First-principles data

Calculations on InGaSe$_{2}$ in #156 with r2SCAN+D3(BJ) yield a calculated smallest direct gap of 0.888 eV.
With LDA, we obtain for a sheet of GeBi2Te4 in R-3m (1 layer) a cleavage energy of 0.28 J/m².
Calculations on Sr substituting for K (site 1 of 4) in K6BiSbS8 in Cm (8.33% Sr) with PBE (remark: doubtful: the moment doesn't fit the electron count, so bands are partly filled on this k-mesh) yield a M$_{tot}$ per cell of 0.543 Bohr magnetons and a largest on-site spin moment of 0.080 Bohr magnetons.
Calculations on Sn3S2Se4 in P3m1 with SevenNet-l3i5+D3(BJ) (machine-learned potential) yield a heat of formation of -0.42 eV/atom.